Crystal & Space group & Case & Functional & Valence band maximum below the vacuum level [eV] \\
\hline
monoclinic SnMgO2(010) surface & #11 & 7.0 Å slab & DFT (r2SCAN) & 4.74 \\
monoclinic InGaS3(001) surface & #12 & 14.0 Å slab & DFT (r2SCAN) & 5.85 \\